Calculated properties

CaIn2P2 (P63/mmc, no. 194) by G0W0@r²SCAN (with r²SCAN's spin-orbit coupling added) => calculated minimum direct band gap (G0W0+SOC) 1.43 eV, lowest direct bandgap relative to the fundamental bandgap (one-shot GW with spin-orbit interaction) 0.12 eV
Ba2SiSe4 (P21/m, no. 11) by G0W0@r²SCAN (with r²SCAN's spin-orbit coupling added) => calculated minimum direct band gap (G0W0+SOC) 3.96 eV, lowest direct bandgap relative to the fundamental bandgap (one-shot GW with spin-orbit interaction) 0.00 eV